DFT results

Interstitial Ni in Ti3N2 (R-3c) was studied in DFT (r2SCAN), where its binding energy of one added Ni atom equals -2.96 eV, its volume that one added Ni atom takes up equals 10.9 Å³ and its change of the cell's net moment with one Ni atom added equals 0.00 μB.

Interstitial Ni in Zr5CN4 (R-3m) was studied in DFT (r2SCAN), where its binding energy of one added Ni atom equals -4.69 eV, its volume that one added Ni atom takes up equals 13.6 Å³ and its change of the cell's net moment with one Ni atom added equals 0.00 μB.

Interstitial Ni in Zr6C3O2 (C2/m) was studied in DFT (r2SCAN), where its binding energy of one added Ni atom equals -0.95 eV, its volume that one added Ni atom takes up equals 10.3 Å³ and its change of the cell's net moment with one Ni atom added equals 0.00 μB.

Within DFT (r2SCAN), the Ni_{i} defect in monoclinic gallium(III) selenide is found to have a binding energy of one added Ni atom of -0.92 eV, a volume that one added Ni atom takes up of 2.7 Å³ and a change of the cell's net moment with one Ni atom added of 0.00 μB.

The Ni_{i} defect in SrGd2O4 (Pnma, orthorhombic) was studied in DFT (r2SCAN), where its binding energy of one added Ni atom equals -3.15 eV, its volume that one added Ni atom takes up equals 20.0 Å³ and its change of the cell's net moment with one Ni atom added equals 0.00 μB.

Within DFT (r2SCAN), interstitial Ni in InGaO2 (R-3m) (remark: may include the filling of a band) is found to have a binding energy of one added Ni atom of -2.03 eV.

Within DFT (r2SCAN), the Ni_{i} defect in Fe3Al2Si3 (P-1, triclinic) is found to have a binding energy of one added Ni atom of -0.74 eV, a volume that one added Ni atom takes up of 8.7 Å³ and a change of the cell's net moment with one Ni atom added of 0.00 μB.

The Ni_{i} defect in GdAG (Gd3Al5O12) (Ia-3d, cubic) was studied in DFT (r2SCAN) (remark: with the framework broken), where its binding energy of one added Ni atom equals -4.77 eV.

The Ni_{i} defect in Ni7Pt3 (Pmm2, orthorhombic) was studied in DFT (r2SCAN) (remark: with the framework broken), where its binding energy of one added Ni atom equals -2.99 eV.

Interstitial Ni in CuGe12Si16P3 (P1) was studied in DFT (r2SCAN) (remark: with the framework broken), where its binding energy of one added Ni atom equals -0.21 eV.

The Ni_{i} defect in Zr5C3N2 (R-3m, rhombohedral) was studied in DFT (r2SCAN), where its binding energy of one added Ni atom equals -4.33 eV, its volume that one added Ni atom takes up equals 14.0 Å³ and its change of the cell's net moment with one Ni atom added equals 0.00 μB.

Within DFT (r2SCAN), the Ni_{i} defect in Ti3GaC2 MAX phase is found to have a binding energy of one added Ni atom of -0.34 eV, a volume that one added Ni atom takes up of 6.9 Å³ and a change of the cell's net moment with one Ni atom added of 0.00 μB.

The Ni_{i} defect in low-temperature Ru2Ge3 was studied in DFT-LDA, where its binding energy of one added Ni atom equals -0.81 eV, its volume that one added Ni atom takes up equals 10.5 Å³ and its change of the cell's net moment with one Ni atom added equals 0.00 μB.

Within DFT (r2SCAN), interstitial Ni in Ta6CN2 (P-31m) is found to have a binding energy of one added Ni atom of -2.86 eV, a volume that one added Ni atom takes up of 10.3 Å³ and a change of the cell's net moment with one Ni atom added of 0.00 μB.

The Ni_{i} defect in Gd2ZrO5 (Cmcm, orthorhombic) was studied in DFT (r2SCAN), where its binding energy of one added Ni atom equals -1.84 eV, its volume that one added Ni atom takes up equals 2.8 Å³ and its change of the cell's net moment with one Ni atom added equals 0.00 μB.

Within DFT (r2SCAN), the Ni_{i} defect in BaNb7O9 (P4/mmm, tetragonal) is found to have a binding energy of one added Ni atom of -3.88 eV, a volume that one added Ni atom takes up of 7.7 Å³ and a change of the cell's net moment with one Ni atom added of 1.06 μB.